First-principles data

Q: What does r2SCAN + SOC give for Pa2N3F [C2/m]?
A: The spin splitting of the valence band is 0.00 meV, the valence-band spin-splitting constant is 0.00 eV Å, the conduction-band spin splitting is 0.00 meV and the SOC-induced spin-splitting parameter α (conduction band) is 0.00 eV Å.

Task: estimate the r2SCAN + SOC result for ScSe2Br2 [P-1].
Answer: spin splitting of the valence band 0.00 meV, valence-band spin-splitting constant 0.00 eV Å, conduction-band spin splitting 0.00 meV and SOC-induced spin-splitting parameter α (conduction band) 0.00 eV Å

Task: estimate the r2SCAN + SOC result for AuSbO4 [Cc].
Answer: spin splitting of the valence band 150 meV, conduction-band spin splitting 0.00 meV and SOC-induced spin-splitting parameter α (conduction band) 0.15 eV Å

Q: What does r2SCAN + SOC give for ZnNiF6 [R-3]?
A: The spin splitting of the valence band is 0.00 meV, the valence-band spin-splitting constant is 0.00 eV Å, the conduction-band spin splitting is 0.00 meV and the SOC-induced spin-splitting parameter α (conduction band) is 0.00 eV Å.